CCSD(T)//ωB97X-D3(BJ) predicts that the gas-phase abstraction pathway from MoBr₄ + SiCl₃ to MoBr₃ + SiBrCl₃ (remark: the same calculation in ωB97M-V missed its lab check on transition metals' reaction enthalpies) has a heat of reaction ΔH at 298 K of -111.5 kJ mol⁻¹.